Computed values

CuAu-I ordered InGaAs2 [P-4m2], Sn on In's site next to a vacancy of As, In and Ga in alternate (001) planes (the real alloy is mostly random), charge 0
functional: r2SCAN
remark: such values missed their lab check; one k-point can split like atoms by about 0.3 eV
As 3d binding energy shift relative to defect-free bulk in the initial-state approximation (single atom 4.4 Å from the defect centre): 0.15 eV
As 3d binding energy shift relative to defect-free bulk in the initial-state approximation (single atom 4.9 Å from the defect centre): -0.09 eV
As 3d binding energy shift relative to defect-free bulk in the initial-state approximation (single atom 5.0 Å from the defect centre): 0.21 eV
As 3d binding energy shift relative to defect-free bulk in the initial-state approximation (single atom 5.1 Å from the defect centre): -0.12 eV

zinc-blende GaAs [F-43m], Si on As's site next to Zn on Ga's site, charge 0
functional: r2SCAN
remark: such values missed their lab check; one k-point can split like atoms by about 0.3 eV
initial-state As 3d core-level binding-energy shift relative to the perfect crystal, averaged over 2 atoms 3.0 Å from the defect center: -0.19 eV
As 3d binding energy shift relative to defect-free bulk in the initial-state approximation (single atom 3.1 Å from the defect centre): -0.26 eV
initial-state As 3d core-level binding-energy shift relative to the perfect crystal, averaged over 2 atoms 5.0 Å from the defect center: 0.04 eV
As 3d binding energy shift relative to defect-free bulk in the initial-state approximation (single atom 5.1 Å from the defect centre): -0.01 eV